crystal & symmetry & theory & permittivity at 633 nm (ε1) & permittivity at 633 nm (ε2) \\
\hline
CaMn$_2$Si$_2$ & I4/mmm & r²SCAN & 17 & 23 \\
ZrFeAs & I4/mmm & r²SCAN & 3.9 & 22 \\
CaPt$_4$Si$_{12}$ & Im-3 & r²SCAN & -3.6 & 9.9 \\
Ca$_2$CuTaO$_6$ & P2$_1$/m & r²SCAN & 2.6 & 5.1 \\
IrPt$_3$B$_2$ & C2/m & r²SCAN & -2.6 & 15 \\
CuCoTe$_4$ & C2/m & r²SCAN & -7.0 & 23 \\
NdMgGa & P-62m & r²SCAN & -2.5 & 27 \\
CaMgGa$_3$ & Cmcm & r²SCAN & -0.14 & 20 \\
NbPt$_2$Be & P4/mmm & r²SCAN & -0.34 & 29 \\
NiCuSb$_2$ & P-3m1 & r²SCAN & -16 & 20 \\
Ca$_4$Al$_2$N & I4$_1$/amd & r²SCAN & 2.6 & 13 \\
Ba$_2$Au$_3$P & Pmm2 & r²SCAN & 5.3 & 7.9 \\
Bi2Se & P-3m1 & r²SCAN+rVV10 & 30 & 32 \\
Hf$_2$Pt$_2$Sn & P4/mbm & r²SCAN & 4.9 & 22 \\
Pt$_2$ZrIn & Pmmn & r²SCAN & 3.2 & 21 \\
GaOsO$_4$ & I4$_1$md & r²SCAN & 4.8 & 12 \\